Computed values

Cu$_{2}$ZnGeTe$_{3}$Se [Cm, monoclinic]
functional: PET-MAD-S 1.6 (machine-learned potential)
volume: 25.8 A^3/atom

LaIrIn$_{4}$ [Pmma, orthorhombic], neutral Vac$_\text{La}$, pure-element reservoirs, 24-atom supercell
functional: DFT-HSE06
remark: doubtful: it includes the strain energy of another functional's geometry
formation energy E$_{f}$: 2.91 eV